Calculated properties

With harmonic transition-state theory on rev-vdW-DF2, we obtain for the surface reaction Ti(NH3)F_ads → TiF_ads + NH3_ads at the N/Ti-terminated (100) surface of TiN (remark: this method missed its lab check on barriers) a log10 of the forward rate coefficient in s⁻¹ at 200 °C of 6.8, a log10 of the forward rate coefficient in s⁻¹ at 300 °C of 7.9 and a log10 of the forward rate coefficient in s⁻¹ at 400 °C of 8.7.